First-principles data

DFT-r2SCAN run on TiAl in P4/mmm, L10 structure, in hydrostatic tension (remark: run without spin, though a magnetic state lies lower at the highest stress) finished: separation of the titanium–aluminum neighbours most extended by the load under a mean linear strain of 0% = 2.842 Å, separation of the titanium–aluminum neighbours most extended by the load under a mean linear strain of 0.8% = 2.865 Å, separation of the titanium–aluminum neighbours most extended by the load under a mean linear strain of 2% = 2.899 Å, separation of the titanium–aluminum neighbours most extended by the load under a mean linear strain of 4% = 2.957 Å, separation of the titanium–aluminum neighbours most extended by the load under a mean linear strain of 6% = 3.014 Å, separation of the titanium–aluminum neighbours most extended by the load under a mean linear strain of 8% = 3.072 Å